First-principles data

Calculations on the (010) surface of orthorhombic Fe4Ni5 (No. 71) (13.2-Å-thick slab) with DFT (r2SCAN) (remark: doubtful: a label or description may not fit the structure that was computed) yield a magnetic moment of 1.72 μB/atom. With DFT-PBEsol, we obtain for the (100) surface of orthorhombic UPtGe (No. 44) (6.5-Å-thick slab) a magnetic moment of 0.78 μB/atom. With DFT (r2SCAN), we obtain for the (110) surface of orthorhombic V2Cr2GaSe8 (No. 44) (5.0-Å-thick slab) a magnetic moment of 0.69 μB/atom. Calculations on the (10-10) surface of hexagonal Sc2Co3Si (No. 194) (8.6-Å-thick slab) with DFT-PBEsol yield a magnetic moment of 0.09 μB/atom.